Calculated properties

At the r2SCAN+rVV10 level, a gain peak (mostly the bend of OH bonded to Si and Zr) in the infrared difference spectrum (after less before, reacting groups only, field normal to the surface, 20 cm-1 line width) of the step O-SiMe3* + ZrCl4 → O-ZrCl3* + SiMe3Cl (earlier: SiMe3(NMe2) binds at O-H and loses NMe2 as HNMe2) on SiO2(101) (α-cristobalite, 4.9 single silanols/nm²) (lateral cell size 1.6 nm²) (remark: such values missed their lab check in r2SCAN+rVV10; the product may have lower forms) shows a harmonic vibrational wavenumber ν̃ of 1117 cm⁻¹.